Simulation summary

α-quartz SiO2 (P3221), Al on Si's site next to interstitial Na, charge 0, C1 symmetry, atom: the defect's Al, with 4 O as neighbours | PBEsol at r2SCAN's lattice | Einstein frequency along the stiffest axis (all other atoms fixed) 611 1/cm
Ir(111)-(2×2)-O (θ = 1/4, fcc sites), C atom (bonded to H and 2 O) of intact adsorbed HCOOH, coverage 0.98 per nm² | r2SCAN ΔSCF on r2SCAN+rVV10 geometries (remark: not checked against measurements) | ΔBE(C 1s) vs. C bonded to H and 2 O in HCOOH(g) (adsorbate-free surface work function added) -2.45 eV | initial-state part of the C 1s shift (relative to C bonded to H and 2 O in gaseous HCOOH, after adding the adsorbate-free surface's work function) 1.61 eV | final-state (screening) part of the C 1s shift (relative to C bonded to H and 2 O in gaseous HCOOH, after adding the adsorbate-free surface's work function) -4.06 eV